Calculated properties

Ba2SnBi2 in P4/mbm by r2SCAN+SOC (remark: doubtful: it includes the strain energy of another functional's geometry) => formation energy -0.8 eV per atom
MnPdCo5Ni in Amm2 by DFT (PBEsol) => formation energy 0.1 eV per atom
YAg2Al2 in Cmme, In incorporated on the Al sublattice (In(Al)) (5-fold site), 1/12 substitution by AM05 (remark: doubtful: it includes the strain energy of another functional's geometry) => substitution energy 0.4 eV
Sr6MgAg, slab cut parallel to the (100) plane, ~9 Å slab cut parallel to the {110} planes of the tetragonal parent structure by HSE06 hybrid DFT => calculated band gap 0.0 eV
BaMgAu2Ga in I-4m2, (100) surface, film thickness 4.4 Å by HSE06 hybrid DFT => work function 2.6 eV
CdZn2S2Se in R3m, neutral Zn vacancy (next to 3 S and 1 Se), 24-atom cell, from the pure elements by DFT (PBEsol) => formation energy 3.3 eV
Ge5Si4C in R3m by DFT (PBEsol) => bulk modulus 87 GPa
CoPdNi2 in I-4m2, (100) surface, film thickness 8.9 Å by HISS (remark: doubtful: the cells may be in different spin or electronic states, so their differences needn't come from the stated change) => magnetic moment 1.0 μB per atom
WAl4 in P1, Pb incorporated on the W sublattice (Pb(W)) (11-fold site), 1/6 substitution by r2SCAN meta-GGA => substitution energy 3.4 eV
HfRuSi in Pnma by DFT (PBEsol) => density of states within about 0.4 eV of the Fermi level 0.469 states/eV per atom
Mg4Cu2Zn in R-3m by PET-OMAD-S (machine-learned potential) => lowest optical phonon at the zone centre (negative if imaginary) 82.78 cm⁻¹
RhPdO2 delafossite by r2SCAN meta-GGA => density of states within about 0.4 eV of the Fermi level 0.202 states/eV per atom